harmonic transition-state theory on optB88-vdW//rev-vdW-DF2 run on MoO2Br2(ads) → MoOBr2(ads) + O(ads) on Mo(110) at an O precoverage of 8.0 nm⁻², surface cell area 1.12 nm² (remark: the same calculation in rev-vdW-DF2 missed its lab check on clean surfaces' barriers; the barrier may be far too high, as the path may not begin at the reactant's lowest pose; the saddle has no imaginary mode on a rigid slab; the layer rearranges into a higher form than its reference, and a lower one may exist) finished: log10 of the backward rate constant in site⁻¹ s⁻¹ at 300 °C and unit coverages = 8.2, log10(reaction probability per collision from the gas) at 300 °C, site blocking by the layer ignored = 0.0